First-principles data

[RPBE//r2SCAN+rVV10] (10-10) surface of AlN with one NH2 group on each outermost aluminum atom and one hydrogen atom on each outermost nitrogen atom, reaction N-AlCl2* + NH3 + NH3 → N-AlCl(NH2)* + NH3·HCl (co-reactant's ligand exchange; following N-H* + AlCl3 → N-AlCl2* + HCl; the grafted Al is bonded to one N and two NH2 of the surface), calculated in a cell of 0.93 square nanometers (remark: not checked against measurements; other bonds change too): energy of reaction with all products still adsorbed, relative to the isolated reactants = 0.46 eV
[DFT-PBEsol] a single Re adatom on Ir(100) (remark: the same calculation in r2SCAN+rVV10 missed its lab check on barriers): adatom migration barrier for hopping in the most favorable direction = 1.635 eV, adatom–substrate atom exchange barrier = 0.856 eV
[rev-vdW-DF2] pristine (110) face of RuO2, ordered monolayer of the phosphonic acid C8H19O3P (R-PO(OH)2 → RPO3H* + H*, R = octyl, H* on a surface anion), 2-molecule cell, 3.4 molecules/nm² (remark: this kind of calculation missed its lab check; r2SCAN+rVV10's magnetism here may be an artefact; without spin, though the layer may be magnetic): d_SAM (top uncoated-surface atom to top adsorbate atom, excl. H) = 8.2 Å
[PBEsol on HSE06 geometries] alpha-quartz SiO2 (P3221), Bi on Si's site, charge 0, spin 1/2, about C1 symmetry, nucleus: O with 1 Si at 1.61 Å and 1 Bi at 2.02 Å, 3.38 Å from the atom with the most spin: isotropic part of the ¹⁷O hyperfine tensor = -42.3 MHz, electron–nuclear dipolar coupling constant T for ¹⁷O (A∥ = A_iso + 2T) = -17.9 MHz, ¹⁷O nuclear quadrupole coupling e²Qq/h = -5.60 MHz, Voronoi spin population of the atom = 0.105 electrons
[DD-RSH-CAM] GaAl3P4 (P-43m), Sn on P's site, an ordered alloy: nearest-neighbour Sn–Ga distance, charge state +2 = 2.77 Å, Sn displacement from the ideal lattice site, charge state +2 = 0.01 Å, nearest-neighbour Sn–Al distance, charge state +1 = 2.64 Å, Sn displacement from the ideal lattice site, charge state +1 = 0.05 Å, nearest-neighbour Sn–Al distance, charge state 0 = 2.56 Å, Sn displacement from the ideal lattice site, charge state 0 = 0.08 Å
[ωB97M-V/C-PCM//B3LYP-D4] the aqueous cleavage of the Si-Si bond of SiH-Si at a corner of a ten-atom cage cut from silicon and capped with H, as on a (111) face (a cluster model of silicon) by water (helped by NH3), 3 further explicit waters, etchant at 1 mol/L, direct path with no adduct (remark: this method missed its lab check): Gibbs free energy of the reactant complex relative to the separated reactants at 25 °C = 36.2 kJ/mol, free energy of the first transition state (Si–O bond formation, Si–Si bond breaking and hydrogen transfer) with respect to the isolated reactants at 25 °C = 84.0 kJ/mol, intermediate free energy referenced to the free reactants (bond broken, entering group bonded to the centre, 25 °C) = 73.8 kJ/mol, relative free energy of the second transition structure (H transfer) at 25 °C, with the sum of the isolated reactants set to zero = 90.6 kJ/mol, Gibbs energy ΔG of the post-reactive complex relative to the reactants at infinite separation (25 °C) = -2.4 kJ/mol
[ωB97X-D3(BJ)] MoOF4 + Al(C2H5)3 → MoO(C2H5)F3 + Al(C2H5)2F ligand-exchange transition state in the gas phase, step 2 of 2 on the singlet surface: aluminum–fluorine distance for the bond that the reaction forms = 1.71 Å, Mayer bond index of the Al-F bond that the reaction creates = 0.80
[r2SCAN+rVV10] single bismuth atom on the (110) face of aluminum (remark: this method missed its lab check on metal adatoms): adsorption energy relative to the free atom (negative = bound) = -3.326 eV
[RPBE] a single V adatom on Rh(110) (remark: the same calculation in r2SCAN+rVV10 missed its lab check on metal adatoms; the adatom is metastable, as it's lower once it enters or rearranges the surface; functionals disagree on its spin): adsorption energy relative to the free atom (negative = bound) = -5.119 eV
[r2SCAN ΔSCF] alpha-Al2O3 (R-3c), Ga on Al's site next to Si on Al's site, charge -1, atom: O with 1 Si at 1.79 Å and 2 Al at 1.82 to 1.86 Å, 1.8 Å from the defect (remark: such values missed their lab check): O 1s core-level binding energy shift from the defect-free crystal = -0.68 eV, O 1s BE shift due to initial-state effects, relative to the perfect lattice = -0.49 eV, screening contribution to the O 1s binding-energy shift with respect to the pristine crystal = -0.19 eV
[PBEsol on HSE06 geometries] monoclinic ZrO2 (#14), (N_O + Sr_Zr) complex, +2 charge state, spin-1/2, at the O site with 3 Zr neighbors at an average distance of 2.09 Å, near-C1 symmetry: spin population summed over all N atoms = 0.57 electrons, spin population summed over all O atoms = 0.39 electrons, spin population summed over all Sr atoms = 0.00 electrons, spin population summed over all Zr atoms = 0.03 electrons
[ωB97M-V//ωB97X-D3(BJ)] the gas-phase dissociation Mg(NMe2)⁺ → Mg + NMe2⁺ (rearranged) (remark: not checked against measurements; a ground state's spin is unsure; the ion is at best metastable): 0 K dissociation energy = -0.06 eV